First-principles data

We ran GGA-PBEsol on PbGaIO<sub>6</sub> (P312) (+1% biaxial strain in the (0001) plane, other dimensions held) and found that its theoretical band gap E<sub>g</sub> is 1.54 eV. We ran MACE-MPA-0 (machine-learned potential) on ZrTi<sub>4</sub>N<sub>4</sub> (I4/m) and found that its volume is 11.2 Å³ per atom. We ran HSE on C15 Cr<sub>2</sub>Nb (+1.2% uniaxial strain along [110]) (remark: doubtful: this method may have relaxed the cell to another structure than the given one) and found that its near-Fermi-level density of states (DOS, window half-width ≈ 0.2 eV) is 0.479 states/eV per atom, its elastic strain energy is -3.658 meV per atom and its uniaxial tensile stress (negative in compression) is -5.967 GPa. When ThLi<sub>2</sub>K<sub>2</sub>O<sub>4</sub> (C2/m) (-2.25% biaxial strain in the (001) plane, other dimensions held) is calculated with GGA-PBEsol, the theoretical direct band gap is 3.247 eV. We ran r2SCAN+rVV10 on AgCaSeCl (R-3m) and found that its theoretical direct band gap is 2.043 eV. When ordered Mg<sub>0.25</sub>Cd<sub>0.25</sub>Zn<sub>0.5</sub>S (R3m) (-1.2% uniaxial strain along [11-20]) is calculated with GGA-PBEsol, the minimum optical phonon frequency ω<sub>min</sub> at the Γ point (imaginary modes negative) is 40.58 1/cm, the mean high-frequency relative permittivity is 5.643 and the static refractive index n(0) averaged over directions is 2.376. When NbCd<sub>2</sub>YO<sub>6</sub> (R3) is calculated with GGA-PBEsol, the static dielectric constant κ is 26.9. When Ru<sub>3</sub>Ir (Imm2) is calculated with GGA-PBEsol, the volume is 13.5 Å³ per atom. When Ge<sub>2</sub>AlTaO<sub>6</sub> (Pmm2) is calculated with MACE-MPA-0 (machine-learned potential), the ΔE<sub>f</sub> is -2.20 eV per atom. When BiGaSr<sub>2</sub>O<sub>6</sub> (C2/m) is calculated with AM05, the electron band mass is 0.53 m0. When SnCdAg<sub>2</sub>Te<sub>4</sub> (I-42m) is calculated with PET-OMAD-S+D3(BJ) (machine-learned potential) (remark: without LO-TO splitting), the highest optical phonon frequency at Γ is 189 1/cm. When Al<sub>6</sub>TaTi (P4/mmm) is calculated with vdW-DF-cx (remark: doubtful: it includes the strain energy of another functional's geometry), the ΔE<sub>f</sub> is -0.37 eV per atom.